Simulation summary

We ran rev-vdW-DF2 on an ordered monolayer of the alkyne C6H10 (R-C≡CH → RCC* + ½ H2, R = butyl) on clean Cu(100) (4.51 molecules per nm², 2 per cell) (remark: not checked against measurements) and found that its reaction energy per molecule (from the uncoated surface and the gas, negative if favourable) is -1.32 eV, its reaction energy per area (from the uncoated surface and the gas, negative if favourable) is -6.0 eV/nm² and its work function of the uncoated surface is 4.81 eV.